PET-OMat-S (machine-learned potential) run on Ti3TaC2As2 (P3m1) finished: C44 = 156.7 GPa, Poisson's ratio (Voigt–Reuss–Hill average) = 0.241, longitudinal wave velocity of the polycrystalline aggregate = 6.536 km s⁻¹, polycrystalline shear wave velocity = 3.819 km s⁻¹, θD from elastic constants = 528.1 K
PET-OMAD-S (machine-learned potential) run on HfZrTiN2 (R3m) finished: C44 = 90.04 GPa, Poisson's ratio (Voigt–Reuss–Hill average) = 0.277, longitudinal wave velocity of the polycrystalline aggregate = 6.084 km s⁻¹, polycrystalline shear wave velocity = 3.381 km s⁻¹, θD from elastic constants = 477.6 K
GGA-PBEsol run on InGa2Ge (R-3m) finished: C44 = -1.38 GPa, intraband plasma frequency ωp (isotropic average) = 10.33 eV, basal-plane Drude plasma energy ħω_p = 10.57 eV, Drude plasma energy ħω_p along the c axis = 9.832 eV, bulk resistivity × MFP, directional mean = 6.541 10⁻¹⁶ Ω m², resistivity–mean free path product in the basal plane = 6.287 10⁻¹⁶ Ω m²
MACE-MPA-0 (machine-learned potential) run on CuAlSnS4 (I-4) finished: C44 = 30.14 GPa, Poisson's ratio (Voigt–Reuss–Hill average) = 0.262, longitudinal wave velocity of the polycrystalline aggregate = 4.295 km s⁻¹, polycrystalline shear wave velocity = 2.438 km s⁻¹, θD from elastic constants = 286.9 K
PET-MAD-S 1.6 (machine-learned potential) run on NbTaMo4 (P3m1) finished: C44 = 80.80 GPa, Poisson's ratio (Voigt–Reuss–Hill average) = 0.296, longitudinal wave velocity of the polycrystalline aggregate = 4.952 km s⁻¹, polycrystalline shear wave velocity = 2.665 km s⁻¹, θD from elastic constants = 348.8 K
PET-OMat-S (machine-learned potential) run on Hf2ZrLiN (P4/mmm) finished: C44 = 53.08 GPa, Poisson's ratio (Voigt–Reuss–Hill average) = 0.285, longitudinal wave velocity of the polycrystalline aggregate = 4.873 km s⁻¹, polycrystalline shear wave velocity = 2.670 km s⁻¹, θD from elastic constants = 341.1 K
PET-OMAD-S (machine-learned potential) run on Ga2Al3P2Sb3 (R3m) finished: C44 = 26.53 GPa, Poisson's ratio (Voigt–Reuss–Hill average) = 0.284, calculated Vickers hardness (empirical relation) = 4.564 GPa, longitudinal wave velocity of the polycrystalline aggregate = 4.841 km s⁻¹, polycrystalline shear wave velocity = 2.657 km s⁻¹, θD from elastic constants = 301.1 K
PET-OMat-S+D3(BJ) (machine-learned potential) run on CdIn2GeAs4 (I-42m) finished: C44 = 34.39 GPa, Poisson's ratio (Voigt–Reuss–Hill average) = 0.302, longitudinal wave velocity of the polycrystalline aggregate = 4.015 km s⁻¹, polycrystalline shear wave velocity = 2.138 km s⁻¹, θD from elastic constants = 237.2 K
MACE-MPA-0 (machine-learned potential) run on Fe2AlSi2 (P-3m1) finished: C44 = 49.25 GPa, Poisson's ratio (Voigt–Reuss–Hill average) = 0.319, longitudinal wave velocity of the polycrystalline aggregate = 7.352 km s⁻¹, polycrystalline shear wave velocity = 3.789 km s⁻¹, θD from elastic constants = 543.5 K
PET-OMat-S (machine-learned potential) run on LiGa3As2Te2 (P-4m2) finished: C44 = 17.32 GPa, Poisson's ratio (Voigt–Reuss–Hill average) = 0.280, longitudinal wave velocity of the polycrystalline aggregate = 3.716 km s⁻¹, polycrystalline shear wave velocity = 2.055 km s⁻¹, θD from elastic constants = 227.5 K
MACE-MPA-0+D3(BJ) (machine-learned potential) run on RbCdIrBr6 (P312) finished: C44 = 6.49 GPa, maximum phonon frequency at Γ (simulation cell) = 213.5 1/cm, Poisson's ratio (Voigt–Reuss–Hill average) = 0.309, longitudinal wave velocity of the polycrystalline aggregate = 2.228 km s⁻¹, polycrystalline shear wave velocity = 1.172 km s⁻¹, θD from elastic constants = 119.7 K
EAM (force field) run on Ag8Al (I4/mmm) finished: C44 = 44.54 GPa, Poisson's ratio (Voigt–Reuss–Hill average) = 0.364, longitudinal wave velocity of the polycrystalline aggregate = 3.801 km s⁻¹, polycrystalline shear wave velocity = 1.756 km s⁻¹, θD from elastic constants = 229.1 K
PET-MAD-S 1.6 (machine-learned potential) run on NbVC (I-42d) finished: C44 = 102.2 GPa, Poisson's ratio (Voigt–Reuss–Hill average) = 0.321, longitudinal wave velocity of the polycrystalline aggregate = 7.475 km s⁻¹, polycrystalline shear wave velocity = 3.840 km s⁻¹, θD from elastic constants = 549.1 K
GGA-PBEsol run on Hg7Se6Te (R3m) finished: C44 = 12.17 GPa, Poisson's ratio (Voigt–Reuss–Hill average) = 0.371, longitudinal wave velocity of the polycrystalline aggregate = 2.918 km s⁻¹, polycrystalline shear wave velocity = 1.320 km s⁻¹, θD from elastic constants = 143.3 K
PET-OMat-S (machine-learned potential) run on ZrNi2Cu3 (P6/mmm) finished: C44 = 56.38 GPa, Poisson's ratio (Voigt–Reuss–Hill average) = 0.316, longitudinal wave velocity of the polycrystalline aggregate = 5.305 km s⁻¹, polycrystalline shear wave velocity = 2.751 km s⁻¹, θD from elastic constants = 385.8 K
SevenNet-l3i5 (machine-learned potential) run on CaCuNiGa2 (I-4m2) finished: C44 = 18.39 GPa, Poisson's ratio (Voigt–Reuss–Hill average) = 0.387, longitudinal wave velocity of the polycrystalline aggregate = 4.111 km s⁻¹, polycrystalline shear wave velocity = 1.766 km s⁻¹, θD from elastic constants = 228.1 K
HSE06 hybrid DFT run on Mn2Bi (P4/nmm) (remark: not the ground state; doubtful) finished: C44 = 13.24 GPa, Poisson's ratio (Voigt–Reuss–Hill average) = 0.313, longitudinal wave velocity of the polycrystalline aggregate = 3.229 km s⁻¹, polycrystalline shear wave velocity = 1.683 km s⁻¹, θD from elastic constants = 199.3 K
PET-OMat-S (machine-learned potential) run on MgCd3SSe3 (R3m) finished: C44 = 13.65 GPa, Poisson's ratio (Voigt–Reuss–Hill average) = 0.348, longitudinal wave velocity of the polycrystalline aggregate = 3.811 km s⁻¹, polycrystalline shear wave velocity = 1.841 km s⁻¹, θD from elastic constants = 202.4 K
GGA-PBEsol run on Cs2MgBr4 (I4/mmm) finished: C44 = 3.86 GPa, Poisson's ratio (Voigt–Reuss–Hill average) = 0.310, longitudinal wave velocity of the polycrystalline aggregate = 2.601 km s⁻¹, polycrystalline shear wave velocity = 1.366 km s⁻¹, θD from elastic constants = 138.1 K
GGA-PBEsol run on Ba2YO4 (I4/mmm) finished: C44 = 36.20 GPa, Poisson's ratio (Voigt–Reuss–Hill average) = 0.291, longitudinal wave velocity of the polycrystalline aggregate = 5.056 km s⁻¹, polycrystalline shear wave velocity = 2.747 km s⁻¹, θD from elastic constants = 348.5 K
PET-OMAD-S (machine-learned potential) run on In2Al3AsP4 (R3m) finished: C44 = 29.60 GPa, Poisson's ratio (Voigt–Reuss–Hill average) = 0.294, calculated Vickers hardness (empirical relation) = 5.189 GPa, longitudinal wave velocity of the polycrystalline aggregate = 5.635 km s⁻¹, polycrystalline shear wave velocity = 3.046 km s⁻¹, θD from elastic constants = 356.7 K
PET-OMAD-S (machine-learned potential) run on SrCa2Au3 (P4/mmm) finished: C44 = 23.64 GPa, Poisson's ratio (Voigt–Reuss–Hill average) = 0.311, longitudinal wave velocity of the polycrystalline aggregate = 3.013 km s⁻¹, polycrystalline shear wave velocity = 1.577 km s⁻¹, θD from elastic constants = 182.2 K
SevenNet-l3i5 (machine-learned potential) run on Hf2CAs (P63/mmc) finished: C44 = 99.54 GPa, Poisson's ratio (Voigt–Reuss–Hill average) = 0.306, longitudinal wave velocity of the polycrystalline aggregate = 4.815 km s⁻¹, polycrystalline shear wave velocity = 2.547 km s⁻¹, θD from elastic constants = 337.2 K
DFT-LDA run on ScZrRuCo (F-43m) finished: C44 = 62.11 GPa, Poisson's ratio (Voigt–Reuss–Hill average) = 0.328, longitudinal wave velocity of the polycrystalline aggregate = 5.781 km s⁻¹, polycrystalline shear wave velocity = 2.927 km s⁻¹, θD from elastic constants = 393.4 K
MACE-MPA-0 (machine-learned potential) run on Au4Al2Sn3BiSb2 (I-42m) finished: C44 = 2.56 GPa, Poisson's ratio (Voigt–Reuss–Hill average) = 0.446
PET-OMAD-S (machine-learned potential) run on TaZn2Al (P4/mmm) finished: C44 = 89.74 GPa, Poisson's ratio (Voigt–Reuss–Hill average) = 0.271, longitudinal wave velocity of the polycrystalline aggregate = 4.991 km s⁻¹, polycrystalline shear wave velocity = 2.798 km s⁻¹, θD from elastic constants = 378.5 K
GGA-PBEsol run on MgZn5S3Te3 (P3m1) finished: C44 = 18.17 GPa, Poisson's ratio (Voigt–Reuss–Hill average) = 0.317, longitudinal wave velocity of the polycrystalline aggregate = 4.272 km s⁻¹, polycrystalline shear wave velocity = 2.211 km s⁻¹, θD from elastic constants = 255.2 K
SevenNet-l3i5 (machine-learned potential) run on MgLa2YN (P4/mmm) finished: C44 = 23.68 GPa, Poisson's ratio (Voigt–Reuss–Hill average) = 0.332, longitudinal wave velocity of the polycrystalline aggregate = 3.814 km s⁻¹, polycrystalline shear wave velocity = 1.915 km s⁻¹, θD from elastic constants = 216.6 K
GFN1-xTB (tight binding) run on CdGa2O4 (P-42m) finished: C44 = 10.86 GPa, Poisson's ratio (Voigt–Reuss–Hill average) = 0.297
SevenNet-l3i5 (machine-learned potential) run on AgBiF4 (P4/mmm) finished: C44 = 9.04 GPa, Poisson's ratio (Voigt–Reuss–Hill average) = 0.373, longitudinal wave velocity of the polycrystalline aggregate = 3.663 km s⁻¹, polycrystalline shear wave velocity = 1.649 km s⁻¹, θD from elastic constants = 219.9 K
SevenNet-0 (machine-learned potential) run on In3Sc2Os (P4/mmm) (remark: doubtful: the cell is unstable against strain in DFT) finished: C44 = 6.18 GPa, Poisson's ratio (Voigt–Reuss–Hill average) = 0.416, longitudinal wave velocity of the polycrystalline aggregate = 3.137 km s⁻¹, polycrystalline shear wave velocity = 1.190 km s⁻¹, θD from elastic constants = 143.4 K
PET-MAD-S 1.6 (machine-learned potential) run on PtPd2Li (P4/mmm) finished: C44 = 81.66 GPa, Poisson's ratio (Voigt–Reuss–Hill average) = 0.343, longitudinal wave velocity of the polycrystalline aggregate = 4.174 km s⁻¹, polycrystalline shear wave velocity = 2.039 km s⁻¹, θD from elastic constants = 280.8 K